Relaxed structures from a DFT study of the aqueous cleavage of the Si-O bond of SiF3-OSiH3 (a cluster model of SiO2) by H3PO4 with H3O⁺; 3 further explicit waters, its parts already together

They can include metastable forms and fragments. Learned potentials proposed many of the starting structures.

An intermediate (3 F, 15 H, 9 O, 1 P and 2 Si atoms, charge +1, singlet), relaxed in B3LYP-D4 in a continuum of water:
30
pbc="F F F"
F -0.37 2.896 -1.409
Si -0.164 1.411 -0.685
F 1.362 1.838 -0.155
F -1.726 0.969 -1.056
O -0.791 2.023 0.948
Si 0.122 2.802 2.169
O 0.38 -2.59 0.834
P -0.585 -1.52 0.283
O -1.164 -1.979 -1.103
O -1.695 -1.452 1.357
O 0.119 -0.207 0.038
O 2.46 -0.833 -2.271
O 2.288 -3.185 -0.765
O 0.48 0.723 -2.242
O -2.98 0.801 1.651
H 0.71 4.02 1.586
H 1.144 1.876 2.691
H -0.882 3.12 3.203
H 1.152 -2.865 0.216
H -1.641 -2.828 -1.112
H -2.245 -0.606 1.452
H 2.379 -1.656 -1.735
H 2.097 -3.968 -1.31
H 1.298 0.072 -2.225
H -1.692 1.643 1.221
H 3.129 -3.378 -0.318
H 0.606 1.359 -2.966
H 3.251 -0.383 -1.933
H -3.293 0.961 2.558
H -3.751 0.935 1.072

An intermediate (3 F, 15 H, 9 O, 1 P and 2 Si atoms, charge +1, singlet), relaxed in B3LYP-D4 in a continuum of water:
30
pbc="F F F"
F -1.045 -1.931 1.99
Si -0.797 -0.271 1.702
F -0.788 0.043 3.344
F -2.429 0.009 1.534
O -0.317 1.344 1.295
Si -0.221 2.662 2.298
O 0.605 -2.379 -1.286
P -0.831 -1.798 -1.016
O -1.761 -2.923 -0.463
O -1.494 -1.377 -2.34
O -0.638 -0.656 -0.063
O -0.712 0.974 -3.048
O 0.832 1.651 -0.973
O 1.077 -0.675 1.854
O 2.426 -0.326 -0.433
H -1.512 2.915 2.979
H 0.853 2.503 3.306
H 0.106 3.813 1.421
H 0.675 -3.104 -1.935
H -1.691 -3.019 0.513
H -1.202 -0.463 -2.701
H -1.459 1.588 -3.158
H 0.242 1.418 -1.752
H -0.219 1.011 -3.886
H 0.285 1.558 -0.104
H 1.534 0.923 -0.89
H 1.643 -0.534 1.041
H 1.271 -1.57 2.18
H 2.172 -1.122 -0.937
H 3.394 -0.263 -0.471
